Computed values

When an As dangling bond (backed by two Ga and one Al) near the interface of Al2O3 on As-terminated GaAs(001) (1.0 Å into the GaAs from interface 2, the lower As-terminated (001) face of GaAs against Al2O3, total charge +1, reaction: among the atoms of As-H, a step that breaks As-H and forms As-H and As-As) is calculated with HISS (remark: one path at one site in one model; the atom ends bonded to another, not bare; not checked against measurements), the energy of the final state relative to the neutral passivated site alone and a hole at the valence edge of GaAs is -0.72 eV.